1. Ti2MoGe2 (P4/mbm, No. 127): HSE06 hybrid DFT formation energy per atom -0.6 eV atom⁻¹
2. In6GaBi (P4/mmm, No. 123): HSE06 hybrid DFT (remark: doubtful: it includes the strain energy of another functional's geometry) formation energy per atom 0.0 eV atom⁻¹
3. Hf4RuRh (P4/mmm, No. 123): DFT (PBEsol) formation energy per atom -0.5 eV atom⁻¹
4. Ta2W3C2N3 (P3m1, No. 156): r2SCAN meta-GGA formation energy per atom -0.6 eV atom⁻¹
5. SrAgPb (P-62m, No. 189): DFT-LDA (remark: doubtful: it includes the strain energy of another functional's geometry) formation energy per atom -0.4 eV atom⁻¹
6. Ni2CoSn (F-43m): PET-OMat-S (machine-learned potential) formation energy per atom 0.0 eV atom⁻¹
7. Pb3Zn2Te5 (Cm): TM (remark: doubtful: it includes the strain energy of another functional's geometry) formation energy per atom -0.3 eV atom⁻¹
8. LaFeCuAl5 (Imm2, No. 44): MACE-MPA-0 (machine-learned potential) formation energy per atom -0.4 eV atom⁻¹
9. RuPd3Ir2Si3 (Amm2, No. 38): LAK (remark: doubtful: it includes the strain energy of another functional's geometry) formation energy per atom -0.5 eV atom⁻¹
10. ordered Cs0.4Na0.2Li0.4Br (P1, No. 1), P1 configuration: PET-OMat-S (machine-learned potential) formation energy per atom -1.8 eV atom⁻¹
11. Mg2OS (I-42d, No. 122): DFT (PBEsol) formation energy per atom -2.0 eV atom⁻¹
12. Cu4Rh (I4/m, No. 87): r2SCAN meta-GGA formation energy per atom 0.0 eV atom⁻¹